Computed values

1. CH₂CCHCCH on the (111) surface of molybdenum: rev-vdW-DF2 shortest C–Mo bond length between adsorbate and surface 2.07 angstrom, shortest H–Mo bond length between adsorbate and surface 2.13 angstrom, longest C–H bond in the adsorbed species 1.14 angstrom, maximum C-C bond length within the adsorbate 1.51 angstrom